Calculated properties

r²SCAN run on La2CoNiI [P-6m2] (remark: the magnetic order is undecided) finished: maximum magnetic moment on an individual atom = 1.21 Bohr magnetons, magnetisation μ0M = 0.00 T, magnitude of the spin polarization at the Fermi level = 0.0 %, energy gain of the FM state over the most stable alternative spin configuration = -2 meV per magnetic atom
r²SCAN run on Rb3RhO4 [I4/mmm, #139] finished: D_calc = 4.31 g/cm3, crystal binding energy relative to isolated atoms = 3.55 eV/atom
r²SCAN run on TiCuSn [P6_3/mmc, #194] finished: D_calc = 7.67 g/cm3, formation energy with respect to competing phases = 12 meV/atom, crystal binding energy relative to isolated atoms = 4.18 eV/atom, density of states at the Fermi energy = 0.40 per eV per atom
r2SCAN+U run on CuMn2F6 [P2/c, #13] finished: total magnetic moment per atom = 1.00 μB/atom